formula	symmetry	system	theory	remark	result
rhombohedral Fe₂O₁₂S₃(0001) slab	No. 148	terminated by Fe over 3 O	r2SCAN+U	-	local moment on the iron atoms nearest the surface 3.66 μ_B
ThTe3	P21/m	-	r2SCAN+rVV10	-	E_exf 18.3 meV Å⁻²; E_exf 63 meV per atom; ionisation energy of the monolayer 5.84 eV
rhombohedral HgNa₄P₂	No. 166	point defect Vac_{Na}, growth environment most conducive to this defect, lattice site 6c (0, 0, 0.4)	r2SCAN+rVV10 with HSE06 band edges	further charges may be stable	defect formation energy ΔHD,q (q = 0, EF = EV) 1.20 eV; defect formation energy ΔHD,q (q = -1, EF = EV) 1.93 eV
Y2WO6	P212121	neutral Y vacancy, site 4a at 0.09 0.1 0.83, Y-rich	r2SCAN	-	defect formation energy (no ionic relaxation) 16.00 eV; ΔM_tot 1 μ_B
cubic Ba₄O₃(100) slab	No. 215	terminated by half a plane of O over 2 Ba	r2SCAN+rVV10	-	γ_surf 0.30 J/m^2
CuAu-ordered In₀.₅Al₀.₅As	-	point defect As_{Al}	r2SCAN+rVV10 with HSE06 band edges	-	luminescence band width at 300 K for capture of an electron by the defect with charge +1 0.23 eV
orthorhombic BNi₃	No. 62	dilute-limit Ir incorporation	r2SCAN	it replaces Ni	solution enthalpy at the solid solubility limit 0.12 eV; ΔV 4.5 Å³ per solute atom
tetragonal Ca₃O₇Ti₂(001) slab	No. 139	terminated by CaO over TiO₂, from the bulk band edges	r2SCAN	-	VBM depth below vacuum 4.70 eV
monoclinic In₂S₇Sn₃(102) slab	No. 11	terminated by S over S and InSnS₂, from the bulk band edges	r2SCAN	-	electron affinity (EA) 4.60 eV
hexagonal La₂O₃	-	N_{O}–Ge_{La} center	PBE0	Ge_La–N_O(+8) may not be converged; Ge_La–N_O(+6) may not be converged	E(+8/+6) - E_VBM 0.76 eV
Ruddlesden-Popper F₇K₃Zn₂	-	point defect Znᵢ	HSE06	further charges may be stable	E(+2/0) - E_VBM 4.29 eV; E_CBM - E(+2/0) 2.34 eV
Ti6Sn2O	P-3m1	dilute Si solute	r2SCAN	it replaces Sn	solution enthalpy at the solid solubility limit 0.67 eV; ΔV -8.4 Å³ per solute atom